Calculated properties

Q: What does PBEsol give for the (11-20) VWAl surface (P3m1) (8.7 Å slab)?
A: The work function φ is 4.62 eV.

Task: estimate the r2SCAN+rVV10 result for the (001) IrNi2 surface (I4/mmm) (15.4 Å slab).
Answer: work function φ 4.91 eV